DFT results

Calculations on In impurity in Ta2C (ditantalum carbide) in P-3m1 (chemical potentials bounded by the elemental phases or spontaneous vacancy formation, competing compounds not considered) with PBEsol on r²SCAN geometries (remark: the same calculation in r2SCAN missed its lab check) yield an equilibrium activation energy Q for diffusion via Ta vacancies in the Ta-rich limit, measured from its lowest-energy site of 8.65 eV and a C-rich equilibrium activation enthalpy of diffusion via V_Ta, with its most stable site as the zero of energy of 7.65 eV.

With PBEsol on r²SCAN geometries, we obtain for Li impurity in TaN (tantalum mononitride) in P-6m2 (chemical potentials bounded by the elemental phases or spontaneous vacancy formation, competing compounds not considered) (remark: the same calculation in r2SCAN missed its lab check; a structure wasn't relaxed in its final electronic state; this route is in doubt) an equilibrium activation energy Q for diffusion via Ta vacancies in the Ta-rich limit, measured from its lowest-energy site of 5.90 eV and a N-rich equilibrium activation enthalpy of diffusion via V_Ta, with its most stable site as the zero of energy of 3.23 eV.

With optB86b-vdW on r²SCAN geometries, we obtain for dissolved Ga in Ta2N in P-31m (rich limits set by the pure elements or spontaneous vacancies, ignoring other compounds) (remark: the same calculation in r2SCAN missed its lab check) an equilibrium activation energy Q for diffusion via Ta vacancies in the Ta-rich limit, measured from its lowest-energy site of 5.82 eV and a N-rich equilibrium activation enthalpy of diffusion via V_Ta, with its most stable site as the zero of energy of 4.28 eV.

Calculations on dissolved Y in TaC in Fm-3m (rich limits set by the pure elements or spontaneous vacancies, ignoring other compounds) with RPBE on r²SCAN geometries (remark: the same calculation in r2SCAN missed its lab check) yield an equilibrium activation energy Q for diffusion via Ta vacancies in the Ta-rich limit, measured from its lowest-energy site of 7.72 eV and a C-rich equilibrium activation enthalpy of diffusion via V_Ta, with its most stable site as the zero of energy of 7.31 eV.